Simulation summary

transition-state theory on r2SCAN+rVV10 predicts that an isolated Zn atom adsorbed at the B-type ledge of Ag(111) (triangular microfacet geometry) (remark: this method missed its lab check on barriers; the prefactor is assumed, and may be tenfold off) has a frequency per pathway of exchange descent at the step edge at 25 °C of 4e+10 s⁻¹.
RPBE + transition-state theory with a kT/h prefactor gives an O_3≡Si• defect near the SiO2/Si(001) interface (model 3) (3.6 Å into the amorphous SiO2 from interface 2, total charge 0, reaction: Si-H + NH3 → Si-NH2 + H2) (remark: one path at one site in one model; the products have a lower arrangement; not checked against measurements) a log10 of the ZPE-corrected reverse rate constant in s⁻¹ at 125 °C of -6.4 and a log10 of the ZPE-corrected reverse rate constant in s⁻¹ at 400 °C of 1.7.
HSE06 predicts that a F–Zn defect pair (FO–ZnAl) in sapphire (alumina) (charge -1, spin 1/2, about C1 symmetry, nucleus: Zn with 3 O at 1.93 to 2.24 Å and 1 F at 2.06 Å, part of the defect and with the most spin) (remark: this charge is never the stable one; the isotropic part lacks core polarization) has an isotropic hyperfine coupling constant of ⁶⁷Zn of 437 MHz and a ⁶⁷Zn anisotropic hyperfine constant b (A∥ = a + 2b) of 7.27 MHz.
r2SCAN-D4/SMD//B3LYP-D4 with no outer waters predicts that the aqueous conversion of [Pb(C2H7O7P2)(H2O)4]⁺ (distorted pentagonal pyramidal, singlet, ligand bound by 2 phosphoryl O, protonated at alcohol O and phosphoryl O ×3) to [Pb(C2H7O7P2)(H2O)]⁺ (trigonal pyramidal, singlet, ligand bound by 2 phosphoryl O, protonated at alcohol O and phosphoryl O ×3) (balanced by liquid water; ligand, in any protonation state: 1-hydroxyethane-1,1-diphosphonate) (remark: not checked against measurements) has a Gibbs energy change under standard-state conditions at 25 °C of -6.9 kJ mol⁻¹.